Within PBE, AuCa in Pm-3m, No. 221 is found to have a formation energy from the elements of -0.8 eV/atom. Within r2SCAN+U, CrAlAu2O4 in R-3m, No. 166 is found to have a formation energy from the elements of -1.9 eV/atom.